Ga2PSb in Pmc21 by MACE-MPA-0 (machine-learned potential) => formation energy -0.27 eV atom⁻¹
Cd4OSe3 in Pmn21 by SevenNet-l3i5+D3(BJ) (machine-learned potential) => V/N 25.0 Å³/atom